DFT results

compound	space group	case	method	remark	result
Ti6RuCo3Cu2	No. 99	Fe dopant on a Ru site (Fe_Ru), 1/4 substitution	r2SCAN	doubtful	a 3.021 Å; c-axis lattice parameter 18.19 Å; avg. dopant–NN distance (8 neighbors) 2.601 Å; atomic volume change ΔΩ/Ω0 -0.405 %
PdIn	No. 12	(100) facet, 17.7 Å thick film	r2SCAN	-	average nearest-neighbor distance 2.720 Å; slab thickness between the outermost nuclei 17.14 Å; minimum interatomic distance 2.662 Å